According to r²SCAN, CsCl-type VRu (no spin) has an enthalpy of formation of -0.28 eV atom⁻¹. According to r2SCAN+U+rVV10, rubidium silver cobalt chloride (Rb2AgCoCl6) [P4/mmm] has a magnetic moment per atom of 0.00 Bohr magnetons per atom.